{"formula": "an O vacancy with added 2 F near the interface of HfO2/SiO2 on Si(001) (model 2)", "case": "0.0 Å into the Si from interface 1, the upper (001) face of Si against SiO2", "xc": "HISS", "remark": "one site in one model; a metastable level in HSE06; the same calculation in HSE06 missed its lab check", "(+2/+1) charge transition level above the Si VBM [eV]": 0.62}
{"formula": "HfZrO4", "sg": "Pc", "case": "N on O's site next to Sr on Hf's site, an ordered alloy, in its lowest form at each charge", "xc": "DD-r2SCAN", "remark": "the supercell may bias an open shell's anisotropy; not checked against measurements", "rate of change of the formation energy with equibiaxial tensile strain in (001), charge +2, Fermi level at the top of the valence band [meV/%]": -270, "dE_f/dε (uniaxial stress ∥ [100], tensile ε > 0, q = +2, EF = E_VBM) [meV/%]": -179}